{"formula": "wurtzite beryllia", "sg": "P6_3mc", "case": "nitrogen substituting for oxygen (NO), charge-neutral, 1 unpaired spin", "xc": "r²SCAN", "off-centre shift of nitrogen relative to the lattice site [angstrom]": 0.13}
{"formula": "MgO", "sg": "Fm-3m", "case": "N on O's site, charge -1", "xc": "r²SCAN", "off-centre shift of nitrogen relative to the lattice site [angstrom]": 0.00}